formula & space group & case & theory & remark & result \\
\hline
Nb2Pt & I4/mcm & biaxial ε_∥ = +1.6%, (001) plane & DFT (LDA) & - & electronic density of states near the Fermi level (within about 0.2 eV) 0.982 states/eV per atom \\
Ga3NPSb & P3m1 & - & DFT-HSE06 & doubtful & electronic density of states near the Fermi level (within about 0.2 eV) 0.079 states/eV per atom \\
CaGa3Al & I4mm & on the lattice of BaGa3Al & DFT-r2SCAN & - & electronic density of states near the Fermi level (within about 0.2 eV) 0.267 states/eV per atom; unscreened plasma energy averaged over polarisation directions 5.082 eV; intraband plasma energy for polarisation parallel to the basal plane 5.626 eV; intraband plasma frequency ω_p (E ∥ c) 3.766 eV; orientation-averaged ρλ product 17.56 10⁻¹⁶ Ω m²; basal-plane resistivity scaling figure of merit (ρ_0λ) 14.86 10⁻¹⁶ Ω m² \\
ZrNb2C2 & R-3m & - & BEEF-vdW & - & electronic density of states near the Fermi level (within about 0.2 eV) 0.294 states/eV per atom \\